DFT results

H2O adsorbed on the Ir (100) facet by RPBE//rev-vdW-DF2 (remark: the same calculation in rev-vdW-DF2 missed its lab check) -> ΔE_ads (negative for stable adsorption) -0.14 eV
Al(acac)(CH3)2* on Mo(111), acac: acetylacetonate by r2SCAN+rVV10//rev-vdW-DF2 (remark: the same calculation in rev-vdW-DF2 missed its lab check) -> ΔE_ads (negative for stable adsorption) -4.00 eV, formation energy referenced to solid Al and gas-phase CH4, H2O and H2 1.37 eV
BCl3 on the clean diamond(100)-(2×1) surface with symmetric dimers, undissociated, 0.99 molecules/nm² by rev-vdW-DF2//r2SCAN+rVV10 (remark: the same calculation in r2SCAN+rVV10 missed its lab check; at best metastable, as a reacted form is lower in r2SCAN+rVV10) -> binding energy to the surface (negative if bound) -0.37 eV
HBr/Si(111):OH, with each top-layer Si bonded to a single OH, undissociated, 0.87 molecules/nm² by r2SCAN+rVV10 (remark: not checked against measurements; an idealized termination; at best metastable, as a reacted form is lower in r2SCAN+rVV10) -> binding energy to the surface (negative if bound) -0.22 eV
AlH3(N(CH3)3) adsorbed on CoAl(110) terminated by both Al and Co, precovered with 6.6 CO per square nanometre, supercell area of 0.91 nm² by optB88-vdW//rev-vdW-DF2 (remark: the same calculation in rev-vdW-DF2 missed its lab check on clean surfaces) -> ΔE_ads (negative for stable adsorption) -2.91 eV
Ti(C6H6)2(ads) on C54-TiSi2(111) (Si-term., 13.2 H/nm² preadsorbed), supercell area of 1.82 nm² by rev-vdW-DF2 (remark: this method missed its lab check on clean surfaces; the surface itself rearranges; the layer rearranges into a lower form than its reference; the layer has a lower arrangement that the search missed; the search may have missed a lower arrangement of the layer; may include a further rebuilding of the surface) -> ΔE_ads (negative for stable adsorption) -0.77 eV
atomic I adsorbed on Si-terminated MnP-type RhSi(011) (axes b < a < c) precovered with 12.6 Si per nm², supercell area of 1.58 nm² by rev-vdW-DF2 (remark: this method missed its lab check on clean surfaces; the search may have missed a lower arrangement of the layer) -> ΔE_ads (negative for stable adsorption) -2.56 eV, ΔΔE_ads vs. clean surface (positive = weaker binding) 0.01 eV
adsorbed SiH3CH3 on NiSi(111) (mixed Ni/Si termination, CH2CHCH2 precoverage 1.7 nm⁻²), supercell area of 1.16 nm² by RPBE//rev-vdW-DF2 (remark: the same calculation in rev-vdW-DF2 missed its lab check on clean surfaces) -> ΔE_ads (negative for stable adsorption) 0.22 eV, ΔΔE_ads vs. clean surface (positive = weaker binding) 0.07 eV
Al(N(CH3)2)3 adsorbed on Al-terminated RuAl(100) precovered with 14.9 Al per nm², 1.61 nm² cell by optB88-vdW//rev-vdW-DF2 (remark: the same calculation in rev-vdW-DF2 missed its lab check on clean surfaces; the surface itself rearranges; the layer is metastable) -> ΔE_ads (negative for stable adsorption) -2.52 eV, ΔΔE_ads vs. clean surface (positive = weaker binding) 0.54 eV
EtSH adsorbed on Ge(111), with one Cl on each top Ge atom, undissociated, 0.80 molecules/nm² by RPBE-D3//r2SCAN+rVV10 (remark: not checked against measurements) -> binding energy to the surface (negative if bound) -0.26 eV
CoCp2 adsorbed on Co/Si-terminated CoSi(100) precovered with 6.4 Cl per nm², supercell area of 1.56 nm² by r2SCAN+rVV10//rev-vdW-DF2 (remark: the same calculation in rev-vdW-DF2 missed its lab check on clean surfaces; includes a transfer of charge that depends on the cell, and is probably overstated; the slab's lower magnetic state isn't used) -> ΔE_ads (negative for stable adsorption) -2.30 eV
AlH2I adsorbed on the Al/Cu-terminated (001) surface of η2-CuAl, indexed with b < c < a by r2SCAN+rVV10//rev-vdW-DF2 (remark: the same calculation in rev-vdW-DF2 missed its lab check) -> ΔE_ads (negative for stable adsorption) -2.46 eV, formation energy w.r.t. Al(s) + HI(g) + H2(g) -2.45 eV
EtSH adsorbed on GaAs(100)-(2×2), ending in As-S pairs, undissociated, 0.78 molecules/nm² by ωB97M-V//r2SCAN+rVV10 (remark: not checked against measurements) -> binding energy to the surface (negative if bound) -0.58 eV
NH3 adsorbed on the (111) surface of rhodium precovered with 1.3 hfac per nm², 1.57 nm² cell, hfac: hexafluoroacetylacetonate by optB88-vdW//rev-vdW-DF2 (remark: the same calculation in rev-vdW-DF2 missed its lab check on clean surfaces) -> ΔE_ads (negative for stable adsorption) -1.68 eV
Mo(CO)6–MoSi2(110) adsorption system (tetragonal substrate, molybdenum/silicon surface termination) by r2SCAN+rVV10//rev-vdW-DF2 (remark: the same calculation in rev-vdW-DF2 missed its lab check) -> ΔE_ads (negative for stable adsorption) -1.25 eV, formation energy referenced to solid Mo and gas-phase CH4, H2O and H2 11.91 eV
atomic Cl adsorbed on Ni-terminated δ-Ni2Si(100) (axes b < a < c) precovered with 13.4 Si per nm², 1.05 nm² cell by RPBE//rev-vdW-DF2 (remark: the same calculation in rev-vdW-DF2 missed its lab check on clean surfaces; the surface itself rearranges) -> ΔE_ads (negative for stable adsorption) -3.53 eV, ΔΔE_ads vs. clean surface (positive = weaker binding) -0.45 eV
SiHCl3 adsorbate on Si-terminated NbSi2(10-12) bearing 16.3 F atoms nm⁻², supercell area of 1.53 nm² by optB88-vdW//rev-vdW-DF2 (remark: the same calculation in rev-vdW-DF2 missed its lab check on clean surfaces; the surface itself rearranges; the layer has a lower arrangement that the search missed; may include a further rebuilding of the surface) -> ΔE_ads (negative for stable adsorption) -0.44 eV
CF3 on the hydroxylated (001) facet of anatase-phase TiO2 carrying 4.7 terminal OH groups per nm², undissociated, 0.78 molecules/nm² by r2SCAN+rVV10 (remark: not checked against measurements; a self-trapped state could be lower; the gap nearly closes, so it's sensitive to the cell and method; the real surface's reconstruction is left out; at best metastable, as a reacted form is lower in r2SCAN+rVV10; a bond of the surface opens) -> binding energy to the surface (negative if bound) -2.07 eV
AlH3(N(CH3)3) adsorbed on Al-terminated γ-TiAl(110) precovered with 3.7 N(CH3)2 per nm², supercell area of 1.37 nm² by RPBE//rev-vdW-DF2 (remark: the same calculation in rev-vdW-DF2 missed its lab check on clean surfaces; the layer rearranges into a higher form than its reference, and a lower one may exist; an adsorbed state may be short-lived) -> ΔE_ads (negative for stable adsorption) 0.27 eV, ΔΔE_ads vs. clean surface (positive = weaker binding) 1.30 eV
CO2 adsorbed on aminated monoclinic HfO2(001), with 3.8 bridging NH2 and 3.8 bridging OH per nm², coverage 0.95 per nm², intact by HSE06-D3//r2SCAN+rVV10 (remark: not checked against measurements; the surface is metastable, as it has a lower form; at best metastable, as a reacted form is lower in r2SCAN+rVV10) -> binding energy to the surface (negative if bound) -0.51 eV
GaMe3 adsorbed on zinc-blende ZnS(110), with one H2S for each top Zn, a third of them split into SH and H, undissociated, 0.82 molecules/nm² by ωB97M-V//r2SCAN+rVV10 (remark: not checked against measurements) -> binding energy to the surface (negative if bound) -0.81 eV
Al(CH3CH(CH2)CH3)2F on D023-ZrAl3(110), Al-terminated by optB88-vdW//rev-vdW-DF2 (remark: the same calculation in rev-vdW-DF2 missed its lab check; some starts fell apart, so it may be short-lived) -> ΔE_ads (negative for stable adsorption) -1.82 eV, formation energy referenced to solid Al and gas-phase CH4, HF and H2 1.72 eV
atomic Cl adsorbed on Si-terminated NiSi2(111) precovered with 10.4 Si per nm², 1.15 nm² cell by RPBE//rev-vdW-DF2 (remark: the same calculation in rev-vdW-DF2 missed its lab check on clean surfaces) -> ΔE_ads (negative for stable adsorption) -3.40 eV, ΔΔE_ads vs. clean surface (positive = weaker binding) -0.19 eV
MoOCl3/Mo3Si(110) (Si-terminated, Si precoverage 17.7 nm⁻²), supercell area of 1.35 nm² by optB88-vdW//rev-vdW-DF2 (remark: the same calculation in rev-vdW-DF2 missed its lab check on clean surfaces; the surface itself rearranges; an adsorbed state may be short-lived; the search may have missed a lower arrangement of the layer) -> ΔE_ads (negative for stable adsorption) -2.83 eV, ΔΔE_ads vs. clean surface (positive = weaker binding) 0.35 eV
Cl adatom on Si-terminated PtSi(011) (axes b < a < c) at an Pt precoverage of 7.6 nm⁻², supercell area of 1.58 nm² by RPBE//rev-vdW-DF2 (remark: the same calculation in rev-vdW-DF2 missed its lab check on clean surfaces; the surface itself rearranges; the layer has a lower arrangement that the search missed) -> ΔE_ads (negative for stable adsorption) -3.17 eV, ΔΔE_ads vs. clean surface (positive = weaker binding) 0.32 eV
SiH3(NiPr2) adsorbed at the bare (111) facet of Cu2O, undissociated, 0.81 molecules/nm² by rev-vdW-DF2//r2SCAN+rVV10 (remark: not checked against measurements; at best metastable, as a reacted form is lower in r2SCAN+rVV10) -> binding energy to the surface (negative if bound) -1.14 eV
ZrCl4 adsorbed on bare monoclinic WO3(001), coverage 0.92 per nm², intact by r2SCAN+rVV10 (remark: not checked against measurements) -> binding energy to the surface (negative if bound) -1.61 eV
CH3CH(CH3)OH* on dmpd-precovered Ru(0001) (1.3 dmpd/nm²), 1.59 nm² cell, dmpd: 2,4-dimethylpentadienyl by optB88-vdW//rev-vdW-DF2 (remark: the same calculation in rev-vdW-DF2 missed its lab check on clean surfaces) -> ΔE_ads (negative for stable adsorption) -0.86 eV
GaN(0001) with OH on three of every four top Ga atoms and H2O on the fourth, with adsorbed F2, undissociated, 0.95 molecules/nm² by r2SCAN+rVV10 (remark: not checked against measurements; the slab has an unscreened polarization field; the surface is metastable, as it has a lower form; at best metastable, as a reacted form is lower in r2SCAN+rVV10) -> binding energy to the surface (negative if bound) -0.32 eV
SiBr4 on clean monoclinic ZrO2(-111), undissociated, 0.75 molecules/nm² by rev-vdW-DF2//r2SCAN+rVV10 (remark: not checked against measurements; at best metastable, as a reacted form is lower in r2SCAN+rVV10) -> binding energy to the surface (negative if bound) -0.70 eV
SiH2(NHtBu)2 adsorbed on a free monolayer of WSe2, undissociated, 0.66 molecules/nm² by ωB97M-V//r2SCAN+rVV10 (remark: not checked against measurements) -> binding energy to the surface (negative if bound) -0.80 eV
SiH2(NHtBu)2 adsorbed on hydroxylated β-Ga2O3(010), with 5.8 terminal OH and 5.8 bridging OH per nm², undissociated, 0.49 molecules/nm² by rev-vdW-DF2//r2SCAN+rVV10 (remark: not checked against measurements) -> binding energy to the surface (negative if bound) -0.95 eV